tetragonal InPt<sub>2</sub>Y<sub>2</sub> (P4/mbm, No. 127)
functional: r²SCAN+SOC
remark: doubtful
electronic DOS in a window of about ±0.2 eV centered on the Fermi energy: 0.514 states/eV per atom